DFT results

| crystal | space group | method | remark | enthalpy of mixing ΔH_mix from the P4/nbm end members BaInAlTe4 and CaInAlTe4 [meV/atom] |
|---|---|---|---|---|
| BaCaIn2Al2Te8 | P422 | DFT-HSE06 | doubtful: it includes the strain energy of another functional's geometry | 3.730 |